Computed values

crystal, space group, system, functional, remark, result, measured
alpha-quartz SiO2, P3221, interstitial P, r²SCAN with HSE06 band edges, a lower state may be missing; the host's gap may be too narrow, transition level above valence band (+1/0) 3.32 eV; transition level below conduction band (+1/0) 4.47 eV; transition level above valence band (0/-1) 5.28 eV; transition level below conduction band (0/-1) 2.52 eV, -
wurtzite InN, P6₃mc, Pᵢ defect, HSE06 + a hydrogenic model with r²SCAN's band mass, an unsure finite-size correction; a lower state may be missing; this method missed its lab check, transition level above valence band (+1/0) 0.68 eV; transition level below conduction band (+1/0) 0.00 eV, -
β-SiC, -, Tiᵢ defect, G₀W₀@r²SCAN + r²SCAN relaxation energies, a lower state may be missing; less sure for a partly filled d or f shell; an unsure finite-size correction; not converged with the cell's size; not checked against measurements, transition level above valence band (+4/+3) 0.85 eV, -
wurtzite GaN, P63mc, Ru on Ga's site, r²SCAN with HSE06 band edges, less sure for a partly filled d or f shell; the host's gap may be too narrow, transition level above valence band (+2/+1) 0.71 eV; transition level below conduction band (+2/+1) 2.50 eV, -
rutile GeO₂, -, P_O defect, r²SCAN with HSE06 band edges, an unsure finite-size correction; the host's gap may be too narrow; this method missed its lab check, transition level above valence band (+5/+3) 1.89 eV; transition level below conduction band (+5/+3) 1.87 eV; transition level above valence band (+3/0) 2.54 eV; transition level below conduction band (+3/0) 1.22 eV, -
oxygen interstitial defect in amorphous In-Ga-Zn oxide of metal composition In:Ga:Zn = 10:1:1, -, "at a site where it rests at charge 0 as a peroxide ion, with O bonded to Zn at 2.00 Å, In at 2.14 Å, and O bonded to In at 2.17 Å, In at 2.41 Å", HSE, "a learned potential made the glass; not checked against measurements, and a related check on crystals missed; one site in one model", transition level above valence band (0/-2) 1.43 eV, -
diamond-cubic Ge, Fd-3m, Ga on Ge's site, HSE06 + a hydrogenic model with r²SCAN's band mass, "an unsure finite-size correction; spin-orbit coupling matters here, and is left out; this method missed its lab check", transition level above valence band (0/-1) 0.01 eV; transition level below conduction band (0/-1) 0.75 eV, "Ge (Fd-3m): defect level above the valence band = 0.011 eV (for Ga, shallow acceptor); Ge (diamond, Fd-3m): defect level above the valence band = 0.0108 eV (for Ga, acceptor)"
cubic SrTiO3, Pm-3m, interstitial Si, r²SCAN with HSE06 band edges + a hydrogenic model with r²SCAN's band mass, a lower state may be missing; the host's gap is unsure, transition level above valence band (+1/0) 3.33 eV; transition level below conduction band (+1/0) 0.00 eV, -
B4 ZnO, -, Hᵢ defect, HSE06 + a hydrogenic model with r²SCAN's band mass, the host's gap may be too narrow, transition level above valence band (+1/0) 2.51 eV; transition level below conduction band (+1/0) 0.03 eV, "ZnO (P63mc): defect level below the conduction band = 30 meV (for H, donor, interstitial, EPR), defect level below the conduction band = 53 meV (for H, donor, bond-centred interstitial)"
monoclinic HfO₂, P2₁/c, "F_O-Ti_Hf pair, in its lowest form at each charge", HSE, not checked against measurements, transition level above valence band (0/-1) 4.92 eV; pressure coefficient of the transition level's height above the valence band (0/-1) 29 meV/GPa; pressure coefficient of the transition level's depth below the conduction band (0/-1) -28 meV/GPa, -
monoclinic As₂Te₃, -, Cᵢ defect, r²SCAN+rVV10 with HSE06 band edges, "a lower state may be missing; spin-orbit coupling matters here, and is left out; this method missed its lab check", transition level above valence band (+1/0) 0.60 eV; transition level below conduction band (+1/0) 0.16 eV, -
Ti_S defect in a free-standing 1T-SnS₂ monolayer, -, -, r²SCAN+rVV10 with spin–orbit coupling, the same atoms are lower as another defect; such values missed their lab check, transition level above valence band (+1/0) 1.23 eV; transition level below conduction band (+1/0) 0.72 eV; transition level relative to the vacuum level (+1/0) -5.88 eV; transition level above valence band (0/-1) 1.83 eV; transition level below conduction band (0/-1) 0.12 eV; transition level relative to the vacuum level (0/-1) -5.28 eV, -